DFT results

Compound  Case  Theory  Remark  Breaking O-H bond distance at the TS [Å]  Magnitude of the imaginary vibrational wavenumber at the saddle point, slab kept rigid [cm⁻¹]  net Bader charge of the adsorbate at the transition state [e]  Zero-point energy contribution to the forward activation barrier [eV]
elementary step CH3OH* ⟶ CH3O* + H* on an Ir(211) surface precovered with hexafluoroacetylacetonate at 1.6 nm⁻²  1.82 nm² cell, hfac: hexafluoroacetylacetonate  rev-vdW-DF2  -  1.39  1199  -0.08  -0.22
the reaction CH3CH(CH3)OH* → CH3CH(CH3)O* + H* on Rh(111) precovered with 1.9 (EtCp) per nm²  1.57 nm² cell  rev-vdW-DF2  -  1.51  595  -0.33  -0.22
the reaction CH3OH* → CH3O* + H* on Ru(0001) precovered with 5.9 C2H5 per nm²  1.02 nm² cell  rev-vdW-DF2  -  1.42  1114  -0.40  -0.20
CF3C(O)CHC(CF2)OH(ads) → CF2C(O)CHC(CF3)O(ads) + H(ads) on Al/Cu-terminated η2-CuAl(001) in the b < c < a axis setting  -  rev-vdW-DF2  the surface itself rearranges  1.26  935  -2.65  -0.19